DFT results

crystal  symmetry  case  functional  result
monoclinic ZnCd3Se4  No. 4  +0.5% strain applied along the [001] axis  r²SCAN  average electron effective mass 0.10 m₀
hexagonal CrEuSi3  No. 186  -  PBE+U  highest spin magnetic moment among all atomic sites 6.660 Bohr magnetons